Computed values

monoclinic SiGeN2O (Cc) was studied in MACE-MPA-0+D3(BJ) (machine-learned potential), where its energy of mixing from Ge2N2O and Si2N2O in the Imm2 structure equals 12.31 meV/atom.